{"formula": "ordered PtIn₁.₅Ga₀.₅", "sg": "P4̄m2", "case": "neutral indium vacancy (site 2 of 3), cell size N_atoms = 24", "xc": "AM05", "electronic density of states near the Fermi level (within about 0.4 eV) [states/eV per atom]": 0.413}
{"formula": "Ge2SiC", "sg": "P3m1", "case": "neutral Ge vacancy (next to 1 C), 32-atom cell", "xc": "DFT (r2SCAN)", "electronic density of states near the Fermi level (within about 0.4 eV) [states/eV per atom]": 0.130}
{"formula": "TaVN2", "sg": "P-6m2", "case": "neutral V vacancy, 36-atom cell", "xc": "DFT (PBEsol)", "electronic density of states near the Fermi level (within about 0.4 eV) [states/eV per atom]": 0.285}
{"formula": "ordered Hf₀.₈₇₅Zr₀.₁₂₅N", "sg": "P6̄m2", "case": "nitrogen-site carbon (site 4 of 4), dopant: C, 12.5%", "xc": "DFT (PBEsol)", "electronic density of states near the Fermi level (within about 0.4 eV) [states/eV per atom]": 0.238}